{"compound": "manganese rhodium selenide Mn3Rh2Se8", "space_group": "No. 12", "method": "r2SCAN", "elastic constant (C11) [GPa]": 114, "elastic constant (C12) [GPa]": 36.3, "elastic constant (C13) [GPa]": 20.7, "elastic constant (C22) [GPa]": 117, "elastic constant (C23) [GPa]": 23.4, "elastic constant (C33) [GPa]": 49.2}